First-principles data

Formula & Symmetry & Functional & Result \\
\hline
Sc3Zn2In4 & C2/m & r²SCAN & interband ε2 (0.5 eV) 38; interband ε2 (0.75 eV) 30; interband ε2 (1 eV) 24; interband ε2 (1.25 eV) 21; interband ε2 (1.5 eV) 24; interband ε2 (2 eV) 20 \\
RuCuSb$_{6}$ (ruthenium copper antimonide) & C2/m & r²SCAN+rVV10 & volume 25.2 Å³/atom \\